We ran ωB97M-V/C-PCM//B3LYP-D4 on the aqueous reaction between the OH⁻ anion and SiH3-F that breaks the Si–F bond (associative pathway, 3 additional explicit waters, etchant concentration 1 mol/L) (remark: this method missed its lab check; rough, as its top isn't a saddle) and found that its ΔG‡ at 25 °C (maximum rise in G from the reactants or any prior minimum) is 34.8 kJ mol⁻¹ and its log10(k_Eyring/s⁻¹) per bond at 25 °C with 1 mol/L etchant is 6.7.
When hydrolytic Si–N scission by the acid H3O⁺(aq) in a Si(OH)3-NH2 cluster representing silicon nitride (associative pathway, 2 additional explicit waters, etchant concentration 1 mol/L) is calculated with PBE0-D3(BJ)/SMD//B3LYP-D4 (remark: this method missed its lab check; ωB97M-V's Si-N barriers are far below those from measured etch rates), the ΔG‡ at 25 °C (maximum rise in G from the reactants or any prior minimum) is 30.2 kJ mol⁻¹ and the log10(k_Eyring/s⁻¹) per bond at 25 °C with 1 mol/L etchant is 7.5.
When the aqueous cleavage of the Si-N bond of SiH-NH at a corner of the cage Si4(NH)6, whose other corners bear H (a cluster model of silicon nitride) by water (neat H₂O, associative path, 3 added explicit H₂O) is calculated with r2SCAN-D4/SMD//B3LYP-D4 (remark: this method missed its lab check; ωB97M-V's Si-N barriers are far below those from measured etch rates), the ΔG‡ at 25 °C (maximum rise in G from the reactants or any prior minimum) is 70.6 kJ mol⁻¹ and the log10 of the per-bond transition state theory rate in s⁻¹ at 25 °C in pure H2O is 0.4.
When the aqueous cleavage of the Si-N bond of Si(CH3)(NH2)2-NHSiH3 (a cluster model of SiCN) by OH⁻ (3 further explicit waters, etchant at 1 mol/L, an alternative to the lowest path found, associative path) is calculated with ωB97M-V/C-PCM//B3LYP-D4 (remark: this method missed its lab check; ωB97M-V's Si-N barriers are far below those from measured etch rates), the ΔG‡ at 25 °C (maximum rise in G from the reactants or any prior minimum) is 97.5 kJ mol⁻¹.
We ran LC-ωPBE-D3(BJ)/SMD//B3LYP-D4 on the aqueous-phase Si–O bond-breaking reaction between HF and Si(OH)3-OH (explicit solvation by 2 further H2O, 1 mol dm⁻³ etchant, associative mechanism as an alternative to the lowest route found) (remark: this method missed its lab check) and found that its ΔG‡ at 25 °C (maximum rise in G from the reactants or any prior minimum) is 73.4 kJ mol⁻¹.
When the acid attack by aqueous H3O⁺ that hydrolyzes the Si-N bond of the Si oxynitride model cluster Si(OSiH3)2(NH2)-NHSiH3 (associative pathway, 3 additional explicit waters, etchant concentration 1 mol/L) is calculated with ωB97M-V/C-PCM//B3LYP-D4 (remark: this method missed its lab check; ωB97M-V's Si-N barriers are far below those from measured etch rates), the ΔG‡ at 25 °C (maximum rise in G from the reactants or any prior minimum) is 23.6 kJ mol⁻¹ and the log10(k_Eyring/s⁻¹) per bond at 25 °C with 1 mol/L etchant is 8.7.
We ran ωB97M-V/SMD//B3LYP-D4 on the oxidation of the Si–Sn linkage in the SiGeSn model compound SiH2(OH)–SnH3 with AcOOH in H2O (1 M etchant, +3 explicit H2O, multi-step oxidation) (remark: this method missed its lab check) and found that its ΔG‡ at 25 °C (maximum rise in G from the reactants or any prior minimum) is 72.7 kJ mol⁻¹, its log10(k_Eyring/s⁻¹) per bond at 25 °C with 1 mol/L etchant is 0.1 and its base-10 logarithm of the second-order rate constant per bond in L/(mol·s) from the Eyring equation at 25 °C and infinite dilution is 0.1.
When the bond-cleaving attack of F⁻ in water on the Nb–N bond of NbO(OH)2-NHNbO(OH)2 (a model cluster for an oxidized Nb nitride surface) (pathway with the entering group first bound to the metal, at 1 M etchant with 3 more explicit waters) is calculated with ωB97M-V/C-PCM//B3LYP-D4 (remark: this method missed its lab check; the vibrations don't confirm a saddle; the metal has fewer neighbors than in many solids, so may react far more easily than its film; the metal may hold too few waters; ωB97M-V's barriers on metals are below measured ones; forms with a further bridge, which can be much lower, were left out), the ΔG‡ at 25 °C (maximum rise in G from the reactants or any prior minimum) is 56.5 kJ mol⁻¹ and the log10(k_Eyring/s⁻¹) per bond at 25 °C with 1 mol/L etchant is 2.9.
We ran ωB97M-V/SMD//B3LYP-D4 on the aqueous cleavage of the Si-C bond of Si(OH)3-CH2SiH3 (a cluster model of SiC or SiCO) by acid hydrolysis with H3O⁺ (no further explicit waters, etchant at 1 mol/L, direct path with no adduct) (remark: this method missed its lab check; with so few waters the separated reactants lie too high, so the etchant seems too reactive) and found that its ΔG‡ at 25 °C (maximum rise in G from the reactants or any prior minimum) is 123.9 kJ mol⁻¹, its log10(k_Eyring/s⁻¹) per bond at 25 °C with 1 mol/L etchant is -8.9 and its base-10 logarithm of the second-order rate constant per bond in L/(mol·s) from the Eyring equation at 25 °C and infinite dilution is -8.2.
When Si–N bond cleavage by aqueous H2PO4⁻ in the silicon nitride cluster model Si(NH2)3-NH2 (explicit solvation by 3 further H2O, 1 mol dm⁻³ etchant, associative mechanism as an alternative to the lowest route found) is calculated with ωB97M-V/C-PCM//B3LYP-D4 (remark: this method missed its lab check; ωB97M-V's Si-N barriers are far below those from measured etch rates), the ΔG‡ at 25 °C (maximum rise in G from the reactants or any prior minimum) is 47.0 kJ mol⁻¹.
When the aqueous Si(OH)3-OSiH3 + H2PO4⁻ reaction (Si–O cleavage, SiO2 cluster model) (explicit solvation by 3 further H2O, 1 mol dm⁻³ etchant, associative mechanism as an alternative to the lowest route found) is calculated with ωB97M-V/SMD//B3LYP-D4 (remark: this method missed its lab check), the ΔG‡ at 25 °C (maximum rise in G from the reactants or any prior minimum) is 64.5 kJ mol⁻¹.
We ran LC-ωPBE-D3(BJ)/SMD//B3LYP-D4 on Si–Si bond breaking by F⁻ attack on Si(OH)3-SiH2OH in water (cluster model for Si) (associative pathway, 3 additional explicit waters, etchant concentration 1 mol/L) (remark: this method missed its lab check; a lower path may exist) and found that its ΔG‡ at 25 °C (maximum rise in G from the reactants or any prior minimum) is 81.5 kJ mol⁻¹ and its log10(k_Eyring/s⁻¹) per bond at 25 °C with 1 mol/L etchant is -1.5.
When the aqueous cleavage of the Ge-Si bond of Ge(OSiH3)2(SiH3)-SiH3 (a cluster model of SiGe under its native oxide) by F⁻ (3 further explicit waters, etchant at 1 mol/L, an alternative to the lowest path found, associative path) is calculated with ωB97M-V/SMD//B3LYP-D4 (remark: this method missed its lab check; rough, as a constrained structure stands in for a saddle; ωB97M-V's barriers for Ge and SiGe are far above those from measured etch rates), the ΔG‡ at 25 °C (maximum rise in G from the reactants or any prior minimum) is 133.7 kJ mol⁻¹.
We ran ωB97M-V/C-PCM//B3LYP-D4 on the aqueous cleavage of the Si-Si bond of SiF-Si at a corner of a ten-atom cage cut from silicon and capped with H, as on a (111) face (a cluster model of silicon) by HF (associative pathway, 3 additional explicit waters, etchant concentration 1 mol/L) (remark: this method missed its lab check; a lower path may exist) and found that its ΔG‡ at 25 °C (maximum rise in G from the reactants or any prior minimum) is 117.3 kJ mol⁻¹ and its log10(k_Eyring/s⁻¹) per bond at 25 °C with 1 mol/L etchant is -7.8.
When the F⁻-assisted hydrolysis of the Si–Si bond in the silicon cluster model SiH2(SiH3)-SiH3 in aqueous solution (adduct-free direct pathway, 1 M etchant, 3 added explicit waters) is calculated with r2SCAN-D4/SMD//B3LYP-D4 (remark: this method missed its lab check; rough, as its top isn't a saddle), the ΔG‡ at 25 °C (maximum rise in G from the reactants or any prior minimum) is 116.0 kJ mol⁻¹ and the log10(k_Eyring/s⁻¹) per bond at 25 °C with 1 mol/L etchant is -7.5.
We ran ωB97M-V/SMD//B3LYP-D4 on the aqueous Ge(SiH3)(OH)2-SiH3 + H2F3⁻ reaction (Ge–Si cleavage, SiGe cluster model) (adduct-free direct pathway, 1 M etchant, 3 added explicit waters) (remark: this method missed its lab check; ωB97M-V's barriers for Ge and SiGe are far above those from measured etch rates) and found that its ΔG‡ at 25 °C (maximum rise in G from the reactants or any prior minimum) is 136.7 kJ mol⁻¹, its log10(k_Eyring/s⁻¹) per bond at 25 °C with 1 mol/L etchant is -11.2 and its base-10 logarithm of the second-order rate constant per bond in L/(mol·s) from the Eyring equation at 25 °C and infinite dilution is -11.2.
When the aqueous cleavage of the Si-O bond of Si(NH2)2(OH)-OSiH3 (a cluster model of silicon oxynitride) by water (helped by H3PO4) (3 further explicit waters, etchant at 1 mol/L, associative path) is calculated with ωB97M-V/SMD//B3LYP-D4 (remark: this method missed its lab check; probably overstates the barrier, as another protonated group would leave first), the ΔG‡ at 25 °C (maximum rise in G from the reactants or any prior minimum) is 51.2 kJ mol⁻¹ and the log10(k_Eyring/s⁻¹) per bond at 25 °C with 1 mol/L etchant is 3.8.
When the aqueous cleavage of the Si-N bond of Si(NH2)2-NH in the ring Si(NH2)2NH(SiH2NH)2 (a cluster model of silicon nitride) by OH⁻ (3 further explicit waters, etchant at 1 mol/L, an alternative to the lowest path found, associative path) is calculated with ωB97M-V/C-PCM//B3LYP-D4 (remark: this method missed its lab check; ωB97M-V's Si-N barriers are far below those from measured etch rates), the ΔG‡ at 25 °C (maximum rise in G from the reactants or any prior minimum) is 89.4 kJ mol⁻¹.
When the cleavage of the Si–F bond in SiF3-F by aqueous NH3 (explicit solvation by 3 further H2O, 1 mol dm⁻³ etchant, associative mechanism as an alternative to the lowest route found) is calculated with r2SCAN-D4/SMD//B3LYP-D4 (remark: this method missed its lab check; rough, as a constrained structure stands in for a saddle), the ΔG‡ at 25 °C (maximum rise in G from the reactants or any prior minimum) is 73.8 kJ mol⁻¹.
When the scission of the germanium–oxygen bond in Ge(OH)3-OSiH3 (a molecular model for the oxide of SiGe) by HCl in water (with 3 extra water molecules treated explicitly, 1 mol L⁻¹ preassembled etchant, via an associative pathway) is calculated with r2SCAN-D4/SMD//B3LYP-D4 (remark: this method missed its lab check), the ΔG‡ at 25 °C (maximum rise in G from the reactants or any prior minimum) is 35.0 kJ mol⁻¹ and the log10 of the pseudo-first-order Eyring rate constant per bond in s⁻¹ at 25 °C and 1 mol/L preassociated etchant is 6.7.
When the attack of an F⁻ ion on GeH(GeH3)2–H (a cluster mimicking germanium) with Ge–H bond cleavage under aqueous conditions (no further explicit waters, etchant at 1 mol/L, direct path with no adduct) is calculated with ωB97M-V/SMD//B3LYP-D4 (remark: this method missed its lab check; rough, as its top isn't a saddle; with so few waters the separated reactants lie too high, so the etchant seems too reactive; ωB97M-V's barriers for Ge and SiGe are far above those from measured etch rates), the ΔG‡ at 25 °C (maximum rise in G from the reactants or any prior minimum) is 113.2 kJ mol⁻¹, the log10(k_Eyring/s⁻¹) per bond at 25 °C with 1 mol/L etchant is -7.0 and the base-10 logarithm of the second-order rate constant per bond in L/(mol·s) from the Eyring equation at 25 °C and infinite dilution is -7.0.
When Si(OH)F2–CH3 + HF2⁻(aq) (Si–C cleavage, low-k SiCOH cluster model) (associative pathway, 3 additional explicit waters, etchant concentration 1 mol/L) is calculated with PBE0-D3(BJ)/SMD//B3LYP-D4 (remark: this method missed its lab check; B3LYP-D4 and ωB97M-V disagree, so the saddle may be misplaced), the ΔG‡ at 25 °C (maximum rise in G from the reactants or any prior minimum) is 128.2 kJ mol⁻¹ and the log10(k_Eyring/s⁻¹) per bond at 25 °C with 1 mol/L etchant is -9.7.
When OH⁻ attack on SiH(SiH3)2–Cl (molecular model of silicon after a halogen etch) in water with rupture of the Si–Cl bond (adduct-free direct pathway, 1 M etchant, 3 added explicit waters) is calculated with ωB97M-V/C-PCM//B3LYP-D4 (remark: this method missed its lab check; rough, as its top isn't a saddle), the ΔG‡ at 25 °C (maximum rise in G from the reactants or any prior minimum) is 39.2 kJ mol⁻¹ and the log10(k_Eyring/s⁻¹) per bond at 25 °C with 1 mol/L etchant is 5.9.
When the aqueous cleavage of the Ge-Ge bond of Ge(SiH3)2(OH)-GeH3 (a cluster model of SiGe) by F⁻ (3 further explicit waters, etchant at 1 mol/L, direct path with no adduct) is calculated with r2SCAN-D4/SMD//B3LYP-D4 (remark: this method missed its lab check; ωB97M-V's barriers for Ge and SiGe are far above those from measured etch rates), the ΔG‡ at 25 °C (maximum rise in G from the reactants or any prior minimum) is 119.8 kJ mol⁻¹ and the log10(k_Eyring/s⁻¹) per bond at 25 °C with 1 mol/L etchant is -8.2.
When the aqueous cleavage of the Si-O bond of Si(OH)2-O in the ring Si(OH)2O(SiH2O)2 (a cluster model of strained SiO2) by water (helped by H3PO4) (associative pathway, 3 additional explicit waters, etchant concentration 1 mol/L) is calculated with r2SCAN-D4/SMD//B3LYP-D4 (remark: this method missed its lab check), the ΔG‡ at 25 °C (maximum rise in G from the reactants or any prior minimum) is 67.7 kJ mol⁻¹ and the log10(k_Eyring/s⁻¹) per bond at 25 °C with 1 mol/L etchant is 0.9.
We ran r2SCAN-D4/SMD//B3LYP-D4 on the aqueous Si(OSiH3)F2-OSiH3 + NH2O⁻ reaction (Si–O cleavage, SiO2 cluster model) (associative pathway, 3 additional explicit waters, etchant concentration 1 mol/L) (remark: this method missed its lab check) and found that its ΔG‡ at 25 °C (maximum rise in G from the reactants or any prior minimum) is 61.7 kJ mol⁻¹ and its log10(k_Eyring/s⁻¹) per bond at 25 °C with 1 mol/L etchant is 2.0.
We ran LC-ωPBE-D3(BJ)/SMD//B3LYP-D4 on the aqueous cleavage of the Ge-Ge bond of GeH2(GeH3)-GeH3 (a cluster model of germanium) by HF2⁻ (3 further explicit waters, etchant at 1 mol/L, direct path with no adduct) (remark: this method missed its lab check; a lower path may exist; ωB97M-V's barriers for Ge and SiGe are far above those from measured etch rates) and found that its ΔG‡ at 25 °C (maximum rise in G from the reactants or any prior minimum) is 162.8 kJ mol⁻¹ and its log10(k_Eyring/s⁻¹) per bond at 25 °C with 1 mol/L etchant is -15.7.
We ran LC-ωPBE-D3(BJ)/SMD//B3LYP-D4 on the aqueous cleavage of the In-N bond of [In(OH)3-NH2]⁻ (a cluster model of InN in an alkali) by water (3 further explicit waters, in pure water, hydrolysis) (remark: this method missed its lab check; the metal has fewer neighbors than in many solids, so may react far more easily than its film; the metal may hold too few waters; ωB97M-V's barriers on metals are below measured ones) and found that its ΔG‡ at 25 °C (maximum rise in G from the reactants or any prior minimum) is 28.7 kJ mol⁻¹ and its log10 of the per-bond transition state theory rate in s⁻¹ at 25 °C in pure H2O is 7.8.
We ran PBE0-D3(BJ)/SMD//B3LYP-D4 on the aqueous-phase reaction of HF2⁻ with Si(OH)3-SiH3 (Si cluster model) that breaks the Si-Si bond (associative pathway, 6 additional explicit waters, etchant concentration 1 mol/L) (remark: this method missed its lab check) and found that its ΔG‡ at 25 °C (maximum rise in G from the reactants or any prior minimum) is 61.7 kJ mol⁻¹ and its log10(k_Eyring/s⁻¹) per bond at 25 °C with 1 mol/L etchant is 2.0.
When Sn-O bond breaking by HF(aq) plus H3O⁺(aq) in SnO2 modeled as a Sn(OH)2F-OSn(OH)3 cluster (pathway via initial coordination of the entering group to the metal, an alternative to the lowest one located, 3 additional explicit waters, preassembled etchant at 1 mol/L) is calculated with ωB97M-V/C-PCM//B3LYP-D4 (remark: this method missed its lab check; the vibrations don't confirm a saddle; the metal has fewer neighbors than in many solids, so may react far more easily than its film; the metal may hold too few waters; ωB97M-V's barriers on metals are below measured ones; forms with a further bridge, which can be much lower, were left out), the ΔG‡ at 25 °C (maximum rise in G from the reactants or any prior minimum) is 70.3 kJ mol⁻¹.
We ran PBE0-D3(BJ)/SMD//B3LYP-D4 on the splitting of the silicon–hydrogen bond of Si(OSiH3)(SiH3)2–H (a cluster mimicking the native oxide film on silicon) by OH⁻ in water (associative pathway, 3 additional explicit waters, etchant concentration 1 mol/L) (remark: this method missed its lab check; rough, as its top isn't a saddle) and found that its ΔG‡ at 25 °C (maximum rise in G from the reactants or any prior minimum) is 36.9 kJ mol⁻¹ and its log10(k_Eyring/s⁻¹) per bond at 25 °C with 1 mol/L etchant is 6.3.
When the aqueous cleavage of the Si-O bond of Si(OH)2-O in the ring Si(OH)2O(Si(OH)2O)3 (a cluster model of SiO2) by water (neat H₂O, associative path, 3 added explicit H₂O) is calculated with PBE0-D3(BJ)/SMD//B3LYP-D4 (remark: this method missed its lab check), the ΔG‡ at 25 °C (maximum rise in G from the reactants or any prior minimum) is 86.9 kJ mol⁻¹ and the log10 of the per-bond transition state theory rate in s⁻¹ at 25 °C in pure H2O is -2.4.